Computed values

[detailed balance with unit sticking on RPBE//rev-vdW-DF2] SiH3OC(CH3)(CHC(CH3)(O)) surface species on Mo(111) (remark: the same calculation in rev-vdW-DF2 missed its lab check on binding energies; a lower, chelated state may have been missed): log10 of the desorption rate constant in s⁻¹ at 200 °C = -0.1, log10 of the desorption rate constant in s⁻¹ at 300 °C = 3.3, log10 of the desorption rate constant in s⁻¹ at 400 °C = 5.7